Calculated properties

We ran r²SCAN on TiCr5Si2 (P-4m2) and found that its density is 6.421 g/cm³, its mean distance to the nearest neighbour is 2.314 Å, its lattice constant a is 4.554 Å, its lattice constant c is 4.540 Å, its mean distance from Ti to its 14 nearest neighbours is 2.653 Å and its mean distance from Cr to its 14 nearest neighbours is 2.642 Å.